Computed values

Calculations on C₁₀H₆CaN₄O₄ (#141) with r2SCAN+rVV10 yield a heat of formation of -0.5 eV per atom.

With DFT-HSE06, we obtain for Cu₂MnCr₃O₈ (#166) a calculated band gap in one spin channel of 3.66 eV.

With DFT-r2SCAN, we obtain for Li₄Cd₂Sn (#166) a heat of formation of -0.4 eV per atom.

With r2SCAN+U, we obtain for olivine-type lithium nickel phosphate a heat of formation of -2.3 eV per atom.

Calculations on Y₃PuS₆ (#11) with DFT-r2SCAN yield a magnitude of ms(Pu) with SOC of 4.60 Bohr magnetons.

Calculations on Mg₃Ge₂ (#96) with DFT-r2SCAN yield a L* value of 84, a CIE 1976 a* coordinate of -1, a CIELAB b* of -1 and a C* value in CIELAB color space of 2.

With r2SCAN+U, we obtain for Cd₆NiO₈ (#225) a heat of formation of -1.2 eV per atom.

With r2SCAN+rVV10, we obtain for CsScSnI₆ (#149) a volume per atom of 49 Å^3/atom.

Calculations on Mn₂NiSn₃ (#65) with DFT-r2SCAN yield an electronic density of states N(EF) with SO coupling of 0.56 per eV per atom.

With DFT-r2SCAN, we obtain for HfZrCO (#160) a reflectivity (450 nm) of 48 %, a reflectivity (550 nm) of 63 %, a reflectivity (633 nm) of 70 % and a reflectivity (650 nm) of 71 %.

Calculations on ordered Cs₀.₃₇₅Rb₀.₆₂₅H (#166) with r2SCAN+rVV10 yield a rate of change of the band gap with pressure of -121 meV/GPa, a calculated band-gap deformation potential dE_g/d ln V of 1.44 eV, a calculated derivative of the smallest direct gap with respect to ln V of 1.44 eV and a bulk modulus (K) of 11.9 GPa.

Calculations on R-niobia with DFT-r2SCAN yield an elastic tensor component C46 of 1.5 GPa.

Calculations on HfNiP₂ (#129) with DFT-r2SCAN yield a width of the hyperbolic region of 0.00 eV and an average interband contribution to Im(ε) in the 800–2500 nm range of 43.

With DFT-r2SCAN, we obtain for Hf₄GaC₂P (#187) an average Bader charge of Hf of 1.80 e, an average Bader charge of Ga of -1.14 e, an average Bader charge of C of -2.23 e and an average Bader charge of P of -1.60 e.

With DFT-HSE06, we obtain for Na₂CuBr₄ (#12) a calculated band-gap energy of 2.2 eV.

With DFT-r2SCAN, we obtain for La₄Pd₂In₅ (#10) a lanthanum 5d occupation number per atom of 2.1, an occupied La 5d band center relative to the Fermi level of -2.11 eV, a lanthanum 4f occupation number per atom of 0.2, an occupied La 4f band center relative to the Fermi level of -1.55 eV, a palladium 4d occupation number per atom of 9.2 and an occupied Pd 4d band center relative to the Fermi level of -3.37 eV.